GGA-PBEsol run on TiCu3O4 (Cm), (010) surface, 7.3 Å film finished: electronic DOS in a window of about ±0.2 eV centered on the Fermi energy = 0.558 states/eV per atom
GGA-PBEsol run on Co-Pd compound Co3Pd (#194), (10-10) slab, 8.9 Å film finished: workfunction = 4.90 eV
LDA (VWN) run on Mg-Sc-In compound MgSc3In (#63), (110) slab, 9.1 Å film (remark: doubtful: it includes the strain energy of another functional's geometry) finished: surface formation energy = 1.45 J/m^2
GGA-PBEsol run on C49 titanium disilicide(110) surface (#63), 13.6 Å film finished: workfunction = 3.42 eV [experiment: TiSi2 (Fddd): work function = 3.95 eV]